Calculated properties

NaPuBr₄ (space group No. 12)
functional: r²SCAN+rVV10
average volume per atom: 32.9 Å3/atom

CsCa₂Cr₂H₁₁ (space group No. 139)
functional: DFT (r2SCAN)
m_e* (∥ ab): 1.2 m₀
electron effective mass along the c axis: 4.7 m₀

YMn₂Al₅ (space group No. 139)
functional: DFT (r2SCAN)
Drude plasma frequency: 3.09 eV
√⟨v_F²⟩: 4.58 ×10⁵ m/s
electrical resistivity times electron MFP: 25.3 ×10⁻¹⁶ Ω m²
minimum unscreened plasma frequency: 1.71 eV
maximum plasma energy ħω_p: 3.58 eV
ρλ product along the best axis: 19.1 ×10⁻¹⁶ Ω m²

Ba2SrOsO6 (space group I4/m)
functional: DFT (r2SCAN)
average Bader charge of Ba: 1.59 e
average Bader charge of Sr: 1.58 e
average Bader charge of Os: 2.57 e
average Bader charge of O: -1.22 e

Ni₅Ga₃ (space group No. 65)
functional: DFT (r2SCAN)
average atomic basin volume of nickel from Bader analysis: 11.5 Å^3
average atomic basin volume of gallium from Bader analysis: 11.4 Å^3

NiFe2Se4 (space group Cm)
functional: DFT (r2SCAN)
Drude plasma frequency: 2.22 eV
√⟨v_F²⟩: 2.88 ×10⁵ m/s
electrical resistivity times electron MFP: 32.8 ×10⁻¹⁶ Ω m²
minimum unscreened plasma frequency: 1.93 eV
maximum plasma energy ħω_p: 2.50 eV
ρλ product along the best axis: 25.1 ×10⁻¹⁶ Ω m²

Cr3Sb(PO4)4 (space group Pm)
functional: r²SCAN+U
average Bader charge of Cr: 1.98 e
average Bader charge of Sb: 2.15 e
average Bader charge of P: 3.86 e
average Bader charge of O: -1.47 e

TlCu2O2(SeO4)2 (space group C2/m)
functional: r²SCAN+SOC
magnetocrystalline anisotropy energy per unit volume: 0.022 MJ/m³
magnetocrystalline anisotropy energy: 0.016 meV per magnetic atom
spin magnetization: 0.05 T

MgGa₂Cl₈ (space group No. 15)
functional: r²SCAN+rVV10
DOS effective mass m_d* of the conduction band: 0.57 m₀
CB effective density of states at room temperature: 1.1e+19 per cm³
energy separation between the two lowest conduction bands: 0.56 eV
hole mass: 6.4 m₀
effective hole mass for density of states calculations: 8.7 m₀
effective valence band density of states (300 K): 6.4e+20 per cm³

MgHSe (space group No. 12)
functional: r²SCAN+rVV10
effective electron mass in the b direction: 0.25 m₀
electron effective mass along [100]: 0.25 m₀
m_e* (⊥ ab): 1.0 m₀

C4H6ClN3O4 (space group P21/c)
functional: r²SCAN+rVV10 shifted to the HSE06 gap
refractive index in the long-wavelength limit: 1.71
ε_∞: 2.93
real part of the complex refractive index at 589 nm: 1.75
long-wavelength Δn: 0.121
birefringence at 589 nm: 0.131
V_d: 27

ScNi₄Ag (space group No. 216)
functional: DFT (r2SCAN)
volume-normalized absorption cross section of a small nanosphere in water (400–700 nm): 19 μm²/μm³
volume-normalized absorption cross section of a small nanosphere in water (700–1350 nm): 3.7 μm²/μm³